We ran vdW-DF2 on SF6 on a distorted clean cubic TaN(100) surface (coverage 0.65 per nm², reacted: split into SF2 (on Ta) and 4 × F (on Ta), 4 S-F bonds opened) (remark: the thin slab distorts; the surface is metastable, as it has a lower form) and found that its shortest bond from adsorbate F to surface Ta is 1.93 Å.